Sc4Ir3Pt in R-3m; r2SCAN; mean interband ε″ (800–2500 nm): 32
Ag4 Au4 In3 in Immm; r2SCAN; mean interband ε″ (800–2500 nm): 40
Ba3 Pt8 Zn1 in R3m; r2SCAN; mean interband ε″ (800–2500 nm): 24
Ge1 Hf1 Ir1 in P$\bar{6}$2m; r2SCAN; mean interband ε″ (800–2500 nm): 23
La1 Nb1 Si3 in P6$_{3}$/mmc; r2SCAN; mean interband ε″ (800–2500 nm): 20
B1 Cu2 Mg2 Pt4 in I4/mmm; r2SCAN; mean interband ε″ (800–2500 nm): 32
Fe1 Mo1 Ni6 in P4/mmm; r2SCAN; mean interband ε″ (800–2500 nm): 57
Ni1 S1 Se1 in P3m1; r2SCAN+rVV10; mean interband ε″ (800–2500 nm): 31